DFT results

ordered zinc blende InGaAs2 (No. 115), Pt_{i} migration, q = 0 / HSE06 / ΔEm for 3D migration: 0.62 eV
bixbyite Y2O3 (No. 206), Al_{i} migration, q = +1 / r²SCAN / ΔEm for 3D migration: 0.91 eV
ZnSe, Zr_{i} migration, q = +2, unpaired electrons: 2 / HSE06 (remark: The search reached its limit of time before it had tried every likely hop, so a lower path is likelier than usual; If the spin changes on the way, to 0 unpaired electrons, the barrier in r2SCAN could be as low as 0.74 eV; If the spin changes on the way, to 0 unpaired electrons, the barrier in HSE06 could be as low as 0.90 eV) / ΔEm for 3D migration: 1.47 eV
tetragonal SrTiO3 (No. 140), Cl_{i} migration, q = -1 / r²SCAN / ΔEm for 3D migration: 1.63 eV
SiC, Pd migration by the interstitial mechanism, 3C, charge 0 / RPA+ on r2SCAN's orbitals (remark: this method missed its lab check) / ΔEm for three-dimensional migration: 1.96 eV
orthorhombic YF3, migration of the F vacancy, q = +1 / RPA+ on r2SCAN's orbitals (remark: not checked against measurements) / Em (second-shortest jump, 2.56 Å): 0.19 eV
rhombohedral GeTe, migration of the Ge vacancy, ion charge: 2, path: the easiest / r2SCAN+rVV10 on a learned potential's paths / activation barrier for hopping: 1.37 eV
rhombohedral LiTaO3 (No. 161), migration of the F_{O}–Va_{O} pair, q = +3 / r²SCAN (remark: The guest and the vacancy have formal charges of one sign, so they may repel, and be kept together only by the definition) / ΔEm for 3D migration: 1.05 eV / energy of the highest saddle point for an impurity jump: 0.80 eV
GaAs, Li_{i} migration, q = +1 / HSE06 / ΔEm for three-dimensional migration: 0.52 eV
corundum Al2O3, migration of the F_{O}–Va_{O} pair, q = +1 / HSE06 (remark: At the highest saddle the closed shell isn't the lowest electronic state; this method missed its lab check) / ΔEm for three-dimensional migration: 4.79 eV
tellurobismuthite (Bi2Te3), Te_{i} migration, path: the easiest / r2SCAN+rVV10 on a learned potential's paths / activation barrier for hopping: 0.78 eV
BN (P63/mmc), Zn migration by the interstitial mechanism, hexagonal, charge 0 / r²SCAN / migration energy in the (0 0 1) plane: 0.04 eV
AlAs, Mg_{i} migration, q = +2 / r²SCAN / ΔEm for 3D migration: 1.07 eV
MgSeO3 (No. 62), migration of the Mg vacancy, ion charge: 2, path: the easiest / r2SCAN on a learned potential's paths / activation barrier for hopping: 1.97 eV
β-Si3N4 (No. 176), migration of the P_{N}–Va_{N} pair, q = +1 / r²SCAN (remark: At the highest saddle the closed shell isn't the lowest electronic state) / [0 0 1] migration barrier: 4.92 eV / energy of the highest saddle point for an impurity jump: 2.96 eV / 3D migration energy Em (upper bound): 5.11 eV
GaP, V migration by the interstitial mechanism, zinc-blende, charge +2, unpaired electrons: 3 / RPA+ on r2SCAN's orbitals / ΔEm for three-dimensional migration: 1.66 eV